According to PET-OMAD-S (machine-learned potential), Mg2GeSiN4 (P2_1) (-0.5% biaxial strain in the (010) plane) has a ΔE vs. the undeformed cell of 0.574 meV per atom and a direction-averaged in-plane stress σ_ip (positive for tension) of -1.722 GPa.
At the LDA level, C (R-3m) (-1.6% biaxial strain in the (0001) plane) shows a ΔE vs. the undeformed cell of 18.55 meV per atom and a direction-averaged in-plane stress σ_ip (positive for tension) of -21.83 GPa.
At the PBEsol level, Co4GeSi3 (R3) (-1.2% biaxial strain in the (10-10) plane) shows a ΔE vs. the undeformed cell of 4.369 meV per atom and a direction-averaged in-plane stress σ_ip (positive for tension) of -5.220 GPa.
At the PET-MAD-S 1.6 (machine-learned potential) level, rocksalt silicon carbide (+2% biaxial strain in the (001) plane) shows a ΔE vs. the undeformed cell of 9.418 meV per atom and a direction-averaged in-plane stress σ_ip (positive for tension) of 8.727 GPa.
According to PET-MAD-S 1.6+D3(BJ) (machine-learned potential), trigonal selenium (+1% biaxial strain in the (0001) plane) (remark: doubtful: it relaxed to a cell whose proportions differ from the given one's by over 8%) has a ΔE vs. the undeformed cell of 0.279 meV per atom and a direction-averaged in-plane stress σ_ip (positive for tension) of 0.155 GPa.
At the PBE level, NaSnP (P6_3mc) (+2% biaxial strain in the (10-10) plane) shows a ΔE vs. the undeformed cell of 4.020 meV per atom and a direction-averaged in-plane stress σ_ip (positive for tension) of 1.181 GPa.
At the CHGNet 0.3.0 (machine-learned potential) level, a free-standing 2D crystal of molybdenum ditelluride (+0.5% biaxial strain in its plane) shows a ΔE vs. the undeformed cell of 0.437 meV per atom and an avg. in-plane σ_2D (tension > 0) of 0.299 N/m.
According to PET-OMat-S (machine-learned potential), wurtzite copper(I) chloride (+3% biaxial strain in the (0001) plane, other dimensions held) has a ΔE vs. the undeformed cell of 11.32 meV per atom and a direction-averaged in-plane stress σ_ip (positive for tension) of 2.889 GPa.
At the PET-OMAD-S+D3(BJ) (machine-learned potential) level, lithium antimonate (R-3) (-1.5% biaxial strain in the (11-20) plane) shows a ΔE vs. the undeformed cell of 2.442 meV per atom and a direction-averaged in-plane stress σ_ip (positive for tension) of -2.481 GPa.
At the PET-OMat-S (machine-learned potential) level, a free-standing 2D crystal of TaWS2Se2 (-0.8% uniaxial strain in its plane, at right angles to a shortest lattice vector) shows a ΔE vs. the undeformed cell of 0.530 meV per atom and a uniaxial membrane stress (negative in compression) of -0.663 N/m.
At the LDA level, rhombohedral KNbO3 (R3m) (+1% biaxial strain in the (0001) plane) shows a ΔE vs. the undeformed cell of 2.456 meV per atom and a direction-averaged in-plane stress σ_ip (positive for tension) of 3.116 GPa.
At the PBEsol level, cubic lanthanum oxide (Ia-3) (+1.6% biaxial strain in the (111) plane) shows a ΔE vs. the undeformed cell of 5.366 meV per atom and a direction-averaged in-plane stress σ_ip (positive for tension) of 2.929 GPa.
According to r2SCAN+D3(BJ), ZnSc2O4 (Fd-3m) (+2% biaxial strain in the (001) plane) has a ΔE vs. the undeformed cell of 7.075 meV per atom and a direction-averaged in-plane stress σ_ip (positive for tension) of 4.747 GPa.
At the r2SCAN level, InAlN2 (Cm) (-1.2% biaxial strain in the (100) plane) shows a ΔE vs. the undeformed cell of 4.257 meV per atom and a direction-averaged in-plane stress σ_ip (positive for tension) of -4.289 GPa.
According to PET-OMat-S (machine-learned potential), Ag2CuIn (P3m1) (+2.25% shear strain between [11-20] and [0001]) has a ΔE vs. the undeformed cell of 0.943 meV per atom and a shear stress component of 0.733 GPa.
At the rev-vdW-DF2 level, PtPdSe3S (P2_1) (+3% uniaxial strain along [010], other dimensions held) shows a ΔE vs. the undeformed cell of 8.584 meV per atom and a uniaxial stress σ (positive in tension) of 4.250 GPa.